Simulation summary

monoclinic ZrO2 in P21/c, no. 14, defect pair of Zr-site Mg and O-site Cl (Mg_Zr–Cl_O), charge -2, spin 1/2, on the O site with 3 Zr at a mean 2.09 Å, about C1 symmetry, nucleus: Zr with 7 O at 2.04 to 2.30 Å, 5.63 Å from the atom with the most spin | DD-PBE0 on HSE06 geometries (remark: not checked against measurements) | ⁹¹Zr quadrupole coupling constant CQ -24.6 MHz
ordered Hf0.5Zr0.5O2 in Pc, no. 7, defect pair of an O self-interstitial and Hf-site Si (O_i–Si_Hf), polar orthorhombic phase, Hf and Zr in alternate (001) planes, charge -1, spin 1/2, about C1 symmetry, nucleus: Zr with 8 O at 2.13 to 2.45 Å, 2.29 Å from the atom with the most spin | DD-PBE0 on HSE06 geometries (remark: this charge is never the stable one) | ⁹¹Zr quadrupole coupling constant CQ -34.3 MHz | integrated spin magnetization in the atom's Voronoi volume -0.011 electrons